r²SCAN+rVV10 gives Sb substituting for W in WMoS2Se2 in P-6m2 (1 in 4) (remark: doubtful) a total spin moment ms of the cell of 0.076 μ_B and a largest local magnetic moment (spin contribution) of 0.017 μ_B.